First-principles data

| Crystal | System | Functional | Remark | Result |
|---|---|---|---|---|
| bare Cu(111) slab | reaction Hf(NMe2)4 → Hf(NMe2)3* + NMe2* (Hf(NMe2)4 = tetrakis(dimethylamido)hafnium) at a full inhibitor layer of CF3COOH (bound by CF3COOH → C2O2F3* + ½ H2; 6.1 per nm²), 1.48 nm² cell | r²SCAN+rVV10 | not checked against measurements; a lower path may exist; from a constrained structure, not a true saddle; the inhibitors move aside, over an unknown barrier | saddle-point energy relative to the isolated reactants 3.71 eV |
| O vacancy near the interface of nitrided SiO2 on Si(001) | 1.2 Å into the amorphous SiO2 from interface 1, total charge 0, reaction: Si-Si + H2 → Si-H + H-Si | RPBE | one path at one site in one model; not checked against measurements | energy of the initial state with respect to the neutral site plus free H2 0.23 eV; transition-state energy, E_TS, with the bare neutral site and H2 in the gas phase as the energy zero 2.74 eV; energy of the final state with respect to the neutral site plus free H2 0.84 eV |
| SiCl2N(CH3)2* → SiClN(CH3)2* + Cl* on the Si-terminated CoSi2(111) surface | - | harmonic transition-state theory on optB88-vdW//rev-vdW-DF2 | the same calculation in rev-vdW-DF2 missed its lab check on barriers | log₁₀ of the forward rate constant k_f (s⁻¹) at 200 °C 7.1; log₁₀ of the forward rate constant k_f (s⁻¹) at 300 °C 8.2; log₁₀ of the forward rate constant k_f (s⁻¹) at 400 °C 8.9; log10 of the reverse rate constant in s⁻¹ at 300 °C, per site at unit coverages 10.9 |
| Si(100)-p(2×2) (clean, buckled dimers) | C atom (bonded to 3 H and Al) of intact adsorbed AlMeCl2, coverage 0.85 per nm² | PBEsol ΔSCF on r²SCAN+rVV10 geometries | its lab check passed, but had no case like this; at best metastable, as a reacted form is lower | BE(C 1s) relative to E_vac of the surface prior to adsorption (single-line experimental calibration) 289.12 eV |
| *MoOCl4 → *MoOCl3 + *Cl on Mo(110) predosed with silicon to 10.7 atoms nm⁻² | 1.12 nm² cell | optB88-vdW//rev-vdW-DF2 | the same calculation in rev-vdW-DF2 missed its lab check on clean surfaces' barriers | E_a,app (from the gas-phase reactant) -2.37 eV |
| fluorinated monoclinic HfO2(-111), with 18.3 F per nm² | surface Hf atom (bonded to 4 F and 4 O; 2.3 Å below the adsorbate-free surface's top heavy atom) beside intact adsorbed EtOH, coverage 0.76 per nm² | PBEsol ΔSCF on r²SCAN+rVV10 geometries | its lab check passed, but had no case like this; the surface is metastable, as it has a lower form; its calibration, in a metal, may not carry over; a bond of the surface opens; less sure for a transition metal in a compound | BE(Hf 4f7/2) relative to E_vac of the surface prior to adsorption (single-line experimental calibration) 24.30 eV |
| the gas-phase reaction CoCp(CO) + Si(CH3)(OSiH3)3 → Co(Si(OSiH3)3)(CH3)Cp(CO) | second reactant: a molecular model of a methyl; surface modeled: a low-k organosilicate | ωB97X-D3(BJ) | another of the model's groups binds in the highest saddle, which may lie too low | singlet TS entropy relative to isolated reactants (T = 298 K, p = 1 bar) -237.1 J/(mol K); ZPE correction to the singlet barrier height measured from the isolated reactants 9.0 kJ/mol |
| wurtzite AlN with Sc on 41.7% of the cation sites | (0001) film at -2% biaxial strain, one quasi-random Al28Sc20N48 cell, uniform polarization reversal through the layered hexagonal structure | r2SCAN meta-GGA | not checked against measurements | switching barrier E_b 331.0 meV per formula unit; energy of the switched state referenced to the as-built state, dopants staying on the same sites -2.6 meV per formula unit |